Calculated properties

## monoclinic rubidium gadolinium scandium oxide Rb2GdScO4 (space group P2/m), gap: HSE06, wavelength: 589, thickness: 500
r2SCAN+rVV10 with independent particles and HSE06's gap results
spread of the onset of absorption between polarisations: 0.14 eV
absorption coefficient at 589 nm: 0.00 per μm
limiting solar efficiency of a film 500 nm thick: 0.0 %
electronic permittivity by independent particles: 3.55
Abbe number: 38.6